Calculated properties

When the (10-1) surface of NaPb2IO6 (P21/c) is calculated with r2SCAN+rVV10, the semilocal ionisation energy is 6.03 eV and the semilocal electron affinity is 2.50 eV. When the CdSbP (11-2) surface (C2) is calculated with r2SCAN+rVV10, the semilocal ionisation energy is 4.97 eV and the semilocal electron affinity is 4.54 eV. When the AlAsO3 (11-20) surface (R-3) is calculated with r2SCAN+rVV10, the semilocal ionisation energy is 6.90 eV and the semilocal electron affinity is 2.70 eV. We ran r2SCAN+rVV10 on the (100) surface of AgIn2AsTe2 (I-4m2) and found that its semilocal ionisation energy is 4.93 eV and its semilocal electron affinity is 4.81 eV. We ran r2SCAN+rVV10 on the Bi2Ga4O9 (010) surface (Pbam) (remark: about 0.8 eV less on a face of like energy; the crystal distorts in a learned potential) and found that its semilocal ionisation energy is 6.21 eV and its semilocal electron affinity is 2.87 eV. We ran r²SCAN on the Al2Ge2O7 (11-1) surface (C2/c) (atoms: as cut) and found that its semilocal ionisation energy is 7.22 eV and its semilocal electron affinity is 2.78 eV. When the Cs2Zr(BO3)2 (11-20) surface (R-3m) is calculated with r2SCAN+rVV10, the semilocal ionisation energy is 5.45 eV and the semilocal electron affinity is 1.46 eV. When the defect chalcopyrite ZnIn2Se4 (102) surface is calculated with r2SCAN+rVV10, the semilocal ionisation energy is 6.25 eV and the semilocal electron affinity is 4.77 eV.